DFT results

perovskite KO3U / r2SCAN+U / electrons per atom (filled shells, O 2p) 4.7 / band centre from the valence band top (filled shells, O 2p) -2.77 eV
rhombohedral Ag2Ga7Sr3 (space group R-3m, rhombohedral) / r2SCAN / permittivity at 633 nm (ε1) -12 / permittivity at 633 nm (ε2) 20